Calculated properties

Q: What does DFT (PBEsol) give for Nb on the Sc site (Nb_Sc) in CaScPt2Ga2 (P-3m1) (site fraction 1/6)?
A: The substitution energy is 1.59 eV.

Q: What does r2SCAN meta-GGA give for Mg2Cd3Hg3Se2Te6 (P1)?
A: The electron effective mass m* is 0.07 m_0.

Task: estimate the DFT (PBEsol) result for Mo substituting for Fe in FePd3 (I4/mmm) (1 in 8).
Answer: N(E) within ~0.4 eV of E_F 0.887 states/eV per atom, spin polarization ratio near the Fermi energy -27.94 %, net spin magnetisation per cell 26.91 μ_B and maximum spin magnetic moment on a single atom 3.275 μ_B

Task: estimate the rVV10 result for MnTa2S6 (C2/m).
Answer: bulk modulus B 44 GPa

Q: What does HSE06 hybrid DFT give for Bi on the Pb site (Bi_Pb) (site 2 of 3) in Pb6STe5 (P-3m1) (site fraction 1/24) (remark: doubtful: it includes the strain energy of another functional's geometry)?
A: The substitution energy is 1.23 eV.

Q: What does r2SCAN+SOC give for VRh(100) (Cmmm) (17.3 Å thick)?
A: The N(E) within ~0.2 eV of E_F is 0.963 states/eV per atom.

Q: What does MS-B86bl give for Cs2PbF2Cl2 (I4/mmm)?
A: The electron effective mass m* is 0.57 m_0.

Task: estimate the r2SCAN meta-GGA result for a neutral Tl monovacancy (V_Tl) (site 1 of 2) in Tl6SI4 (P4/mnc) (44-atom host supercell).
Answer: mean radial shift ⟨Δr⟩ of the defect's first neighbours (negative if inward) 0.003 Å and largest host-atom relaxation distance 0.269 Å

Task: estimate the DFT (PBEsol) result for Sc3RhCo2(110) (P4/mmm) (8.8 Å thick).
Answer: E_vac − E_F 4.05 eV

Q: What does DFT-LDA give for Sb substituting for Sn in CaLaAuSn (F-43m) (1 in 8)?
A: The theoretical occupied-unoccupied gap is 0.000 eV.

Q: What does AM05 give for NbMo4Pt2Cu (P-4m2)?
A: The N(E) within ~0.4 eV of E_F is 0.773 states/eV per atom.

Task: estimate the DFT (PBEsol) result for BaBi2O6(10-11) (P-31m) (14.8 Å thick).
Answer: theoretical minimum direct energy gap 1.165 eV
Experiment gives bulk BaBi2O6 (P-31m) an optical gap of 1.93 eV (diffuse reflectance).